First-principles data

| compound | space group | system | theory | remark | result |
|---|---|---|---|---|---|
| cubic Laves phase Co<sub>2</sub>Y | - | - | optPBE-vdW | doubtful: the cell isn't fully relaxed | density of states within about 0.2 eV of the Fermi energy 1.256 states/eV per atom; spin polarization ratio near the Fermi energy -41.99 %; largest local magnetic moment (spin contribution) 0.997 Bohr magnetons |
| NbHf<sub>2</sub>ScO<sub>8</sub> | #119 | same cell size and shape as AlHf<sub>2</sub>NbO<sub>8</sub> | DFT-PBEsol | - | electron effective mass 1.10 m_e |